Calculated properties

Compound	Space group	Case	Method	Formation energy [eV]
TiSnS3Se	P3m1, no. 156	neutral Ti-on-Sn antisite defect (Ti_Sn) (next to 6 S), 36-site supercell, all Δμ = 0 relative to the elemental phases	PET-OMat-S+D3(BJ) (machine-learned potential)	-2.08